Formula; Symmetry; Case; lab value; Functional; Remark; Result
gas-phase dissociative ionization e⁻ + MoCp(allyl)(CO) → MoCp(CO) + allyl⁺ + 2 e⁻; -; -; -; B2GP-PLYP-D3(BJ)//ωB97X-D3(BJ); "not checked against measurements; a ground state's spin is unsure; spin-contaminated"; thermochemical threshold energy at 0 K 11.60 eV
cubic Rh (elemental rhodium); Fm-3m, No. 225; unsupported (100) film with a thickness of 2.28 nm, made, 12 monolayers; -; r2SCAN; not checked against measurements; "excess energy over the bulk crystal (0 K) 0.197 eV/atom; excess energy per nominal surface area (0 K) 2.61 J/m²"
Ni(CH3N(CH3)CHCH(CH3)O) adsorbed on Si-terminated NiSi2(111); -; -; -; r2SCAN+rVV10//rev-vdW-DF2; the same calculation in rev-vdW-DF2 missed its lab check; formation energy (against Ni(s), CH4(g), H2O(g), NH3(g) and H2(g)) 3.34 eV
orthorhombic W₂CoB₂; Immm, No. 71; -; -; r2SCAN; not checked against measurements; "share of the Fermi surface area (open sheets) 90 %; share of the Fermi surface area (closed hole pockets) 10 %"
reaction Ru(CH3C(CH2)CC(CH2)CH3)(EtCp)* → Ru(EtCp)* + CH3C(CH2)CC(CH2)CH3* on Ru(10-11); -; -; -; rev-vdW-DF2; -; "Ru-C distance in the transition state (breaking bond) 2.77 Å; magnitude of the transition state's imaginary frequency (rigid slab) 133 cm-1; net Bader charge on the adsorbate in the transition state -0.65 e; zero-point correction to the forward barrier 0.00 eV"
low-density non-crystalline InGaZnO₄ (mass density 5.24 g/cm³); -; "Zn atom (bonded to 4 O; 3.04 Å from the defect) at interstitial H (charge -1; as a hydroxyl; nearest metals Zn at 2.5 Å, In at 2.7 Å, In at 2.9 Å, Zn at 3.0 Å and In at 3.4 Å)"; -; HSE06 on r2SCAN geometries; "such values missed their lab check; a learned potential made the glass; the structure isn't a minimum in HSE06; it may ionize in a larger cell; metals trap two of the electrons, and in HSE06 such forms are almost never as stable as charge +1"; quadrupole coupling C_Q of ⁶⁷Zn 33.1 MHz
high-pressure orthorhombic tungsten(IV) oxide; -; -; WO2 (monoclinic, P21/c): formation enthalpy = -589.5 kJ/mol (298 K); r2SCAN+rVV10//rev-vdW-DF2; not checked against measurements; formation energy -2.15 eV per atom
tetragonal Ru₂Al₃; I4/mmm, No. 139; tungsten atom occupying an aluminum lattice site, Al site with multiplicity 2 and Wyckoff letter a; -; r2SCAN + defect scattering theory; not checked against measurements; "residual resistivity in the dilute limit (averaged over directions) 40.9 μΩ cm per at.%; residual resistivity in the dilute limit (along a) 29.2 μΩ cm per at.%; residual resistivity in the dilute limit (along c) 64.2 μΩ cm per at.%"
clean C54-TiSi₂(001) slab; -; "C atom (bonded to H and 2 C; 3.0 Å above the adsorbate-free surface's top heavy atom) of intact adsorbed pyridine, θ = 0.64 nm⁻²"; -; RPBE ΔSCF on r2SCAN+rVV10 geometries; "its lab check passed, but had no case like this; the thin slab distorts; the surface is metastable, as it has a lower form"; core-level C 1s binding energy (from the Fermi level, calibrated to one measured line) 284.27 eV
the gas-phase dissociative electron attachment e⁻ + HfCl3(NEtMe) → HfCl3 + NEtMe⁻; -; -; -; r2SCAN-D4//ωB97X-D3(BJ); not checked against measurements; thermochemical threshold energy at 0 K 3.53 eV
diamond cubic Si; Fd-3m; B on Si's site next to interstitial Mn, charge +1, C3v symmetry; -; RPBE at r2SCAN's lattice; -; mean distance from B to 4 Si neighbours (for the defect's B, 64-site cell, one k-point) 2.144 Å
gaseous CH3CHF2; -; name: 1,1-difluoroethane; -; binary-encounter-Bethe (BEB) theory on Hartree-Fock orbitals with an ωB97M-V threshold; -; peak total electron-impact ionization cross section 6.45 Å²